Simulation summary

## magnesium cobaltite [Fd-3m], temperature: 300
DFT (PBEsol) results
lattice thermal conductivity along c at 300 K by the Boltzmann equation in PBEsol: 50.95 W/(m K)

## orthorhombic beryllium silicon nitride, temperature: 300
DFT (PBEsol) results
lattice thermal conductivity along c at 300 K by the Boltzmann equation in PBEsol: 159.87 W/(m K)